The point defect Al_Ge in α-quartz GeO2 (P3121) (optimal growth conditions for doping, Al at -6.76 eV and Ge at -3.08 eV on a chemical-potential scale where the pure elements are 0) was studied in r²SCAN with HSE06 band edges + a polaron self-interaction correction (remark: not checked against measurements), where its defect formation energy of the 0 charge state for EF at the valence band edge equals 2.18 eV.